{"compound": "ordered W₀.₅Mo₀.₅O₃", "space_group": "P4mm", "method": "PET-OMAD-S (machine-learned potential)", "remark": "without LO-TO splitting", "ω_max(Γ) [cm-1]": 997}
{"compound": "LaCsCl₄", "space_group": "R3̄m", "method": "SevenNet-0 (machine-learned potential)", "remark": "without LO-TO splitting", "ω_max(Γ) [cm-1]": 214}